Calculated properties

When the reaction Mo(NtBu)2(NMe2)2 → Mo(NtBu)(NMe2)2* + NtBu* (Mo(NtBu)2(NMe2)2 = bis(tert-butylimido)bis(dimethylamido)molybdenum) at a full inhibitor layer of 3-hexyne (bound by hexyne → C6H9* + ½ H2; 3.4 per nm²), less one molecule per cell, on W (110), bare (1.48 nm² supercell, gas pressure 10 Pa) is calculated with transition-state theory on r2SCAN+rVV10 (remark: not checked against measurements; from a constrained structure, not a true saddle; the final products' energy is unknown; with estimated vibrations), the log10(net TOF / s⁻¹) at 150 °C, without competing reactions is -55.7, the log10(net TOF / s⁻¹) at 250 °C, without competing reactions is -46.3 and the log10(net TOF / s⁻¹) at 350 °C, without competing reactions is -39.9. We ran CCSD(T)//ωB97X-D3(BJ) on the gas-phase dissociative electron attachment e⁻ + PhSH → Ph⁻ + SH (parent molecule: benzenethiol) (remark: not checked against measurements) and found that its minimum energy thermochemically required for the reaction at 0 K is 2.59 eV. We ran CCSD(T)//ωB97X-D3(BJ) on the gas-phase ion-pair formation e⁻ + AuCl(CO) → AuCl⁻ + CO⁺ + e⁻ (remark: not checked against measurements) and found that its minimum energy thermochemically required for the reaction at 0 K is 14.11 eV. When the gas-phase reaction MoO2Br2 → MoO2Br + Br is calculated with a collision-limit estimate on r2SCAN-D4//PBE0-D3(BJ) (remark: not checked against measurements), the log10 of an upper bound on the high-pressure rate constant in s⁻¹ at 200 °C is -23.1, the log10 of an upper bound on the high-pressure rate constant in s⁻¹ at 300 °C is -16.0 and the log10 of an upper bound on the high-pressure rate constant in s⁻¹ at 400 °C is -11.1. When an O atom (bonded to 2 In and 1 Ga at 1.84 to 2.20 Å) in InGaZnO₄ in the amorphous phase (quenched, defect-free, sample ID 5) is calculated with r2SCAN (remark: such values missed their lab check; a learned potential made the glass), the ¹⁷O QCC (C_Q) is 4.25 MHz and the η_Q is 0.88. When the TiN/o-Hf₀.₅Zr₀.₅O₂/TiN stack in short circuit ((001)-oriented Pca2_1 film, Ti-terminated (111) electrodes) (8 cation planes thick, ordered alloy, rock-salt TiN strained to fit the film, abrupt single-domain model, polarization counted from cubic fluorite, with 1/6 O removed for each outermost cation at its top interface, polarized away from the top interface) is calculated with PBEsol on r2SCAN+rVV10 geometries (remark: not checked against measurements; the film became distorted at an interface; the reference film became distorted at an interface), the Φ_n(top interface) − Φ_n(stoichiometric top interface) is -0.04 eV. We ran r2SCAN on TaN (space group P-6m2) (isostructural with WC, stretched biaxially to equal strains in the (11-20) plane, thickness free to change) and found that its strain along the plane normal under 0.8% biaxial strain is -0.4 %, its strain along the plane normal under 2% biaxial strain is -1.0 %, its strain along the plane normal under 4% biaxial strain is -1.7 %, its strain along the plane normal under 6% biaxial strain is -2.4 %, its strain along the plane normal under 8% biaxial strain is -3.0 % and its strain along the plane normal under 10% biaxial strain is -3.6 %. When the initial uptake of TiCl4 after the inhibitor acetic acid (100 Pa; a full layer wherever it stays) on bare TiN(100) versus amorphous SiO₂ with 4.1 OH per nm² (partial pressure of the precursor: 10 Pa) is calculated with transition-state theory on rev-vdW-DF2//r2SCAN+rVV10 (no better than guessing on published processes) (remark: this method missed its lab check on sticking probabilities; first steps on ideal surfaces, not a film's selectivity; one patch of a glass that a learned potential made; the limits are for a further step that takes 1 s or no time; the slab has a lower form; this approach missed its lab check on selectivity; uptake on TiN(100) is rough), the lower bound on log10 of the TiN(100):SiO₂ uptake-rate ratio at 150 °C is -4.2 and the upper limit of log10 of the uptake rate on TiN(100) over that on SiO₂ at 150 °C is 6.8. When antipolar orthorhombic (Pbca) Hf0.5Zr0.5O2 with La on 6.25% of the cation sites and compensating vacancies on 1.56% of the O sites (clamped to the polar phase's (111) plane at 0% biaxial strain, in its own lowest orientation, one quasi-random Hf15Zr15La2O63 cell) is calculated with HSE06 on r2SCAN+rVV10 geometries (remark: not checked against measurements), the energy relative to the polar orthorhombic Pca2_1 film is -3.4 meV per formula unit. We ran r2SCAN on Sn at the [1-10]-tilt Σ3 (112) coherent twin boundary in body-centered cubic Mo (occupying Mo lattice sites, 1.37 solutes per nm²) and found that its d_min(Sn-Mo) is 2.80 angstrom, its tin solute charge by Bader partitioning is -0.24 e and its expansion normal to the boundary relative to the clean boundary is 0.04 angstrom. We ran optB88-vdW//r2SCAN+rVV10 on the reaction [CH3S]* + Hf(NMe2)4 → NMe2* + [CH3S]Hf(NMe2)3 (Hf(NMe2)4 = tetrakis(dimethylamido)hafnium) at a full inhibitor layer of methanethiol (bound by MeSH + OH* → CH3S* + H2O; 3.3 per nm²) on a-HfO₂ (6.7 OH/nm²) (1.19 nm² supercell) (remark: not checked against measurements; one patch of a glass that a learned potential made; the separated products may be too high) and found that its reaction energy between isolated reactants and isolated products is -0.10 eV. When an O vacancy defect in theta-Al₂O₃ (lowest-energy configuration for each charge state) is calculated with HSE06 (remark: its two charges lie on unlike sites or axes; not checked against measurements), the trap level E_t − E_v (0/2+) is 3.31 eV, the ∂(ε(+2/0) − E_VBM)/∂P is -12 meV/GPa and the pressure coefficient of E_C − ε(+2/0) is 57 meV/GPa.